Calculated properties

compound; theory; shortest adsorbate-to-substrate C–Co bond distance [Å]; shortest adsorbate-to-substrate N–Co bond distance [Å]; d_max(C-N) within the adsorbate [Å]; adsorbate C–C bond length [Å]
CH3N(C)CHCN(CH2)CH3 adsorbed on Co(0001); rev-vdW-DF2; 1.85; 2.02; 1.47; 1.38